Computed values

Task: estimate the result of a mean-field microkinetic model on r2SCAN+rVV10//rev-vdW-DF2 (worse than guessing on published processes) for the thermal ALD cycle Ti(C$_6$H$_6$)$_2$ → purge → NH$_3$ → purge → H$_2$ → purge for TiN on the N/Ti-terminated (100) surface of TiN (doses: 10 Pa for 2 s then 100 Pa for 10 s then 100 Pa for 10 s, with 5 s purges) (remark: this model missed its lab check; the model lacks some of a nitride's states, so a lack of growth may be false; growth from the precursor alone may be false; the model has no sink for the precursor's carbon, so any that stays limits growth; no growth of TiN; that may be false, as this functional puts deposition too far uphill; the lack of growth may be false, as a ligand can't leave in the model).
Answer: net growth per cycle of nitrogen at a deposition temperature of 100 °C 0.00 atoms/nm², net growth per cycle of titanium at a deposition temperature of 100 °C 0.00 atoms/nm², net growth per cycle of nitrogen at a deposition temperature of 200 °C 0.00 atoms/nm² and net growth per cycle of titanium at a deposition temperature of 200 °C 0.00 atoms/nm²